crystal, space group, case, functional, result, experimental value
ZrTiTa2Si2, P4mm, -, r²SCAN, mean density of states in a window of roughly ±0.2 eV centred on E_F 0.432 states/eV per atom, -
rhombohedral strontium carbonate, "R3m, rhombohedral", "+2% strain along the [1-100] axis, no transverse cell relaxation", LDA, average electronic part of the relative permittivity 2.878; directionally averaged long-wavelength refractive index 1.696, unstrained SrCO3 (Pnma): refractive index = 1.61 (at 589 nm)